First-principles data

MgScCu2 [Immm] by MS-PBEl → calculated band gap 0.00 eV
NbCrCo [Imma] by PET-OMat-S (machine-learned potential) (remark: without LO-TO splitting) → highest zone-center phonon frequency 316 cm⁻¹
CuZn2Al [Pmm2] by PET-OMAD-S (machine-learned potential) (remark: without LO-TO splitting) → highest zone-center phonon frequency 290 cm⁻¹
MgAgPdZn [F-43m] by DFT (PBEsol) → bulk modulus 111 GPa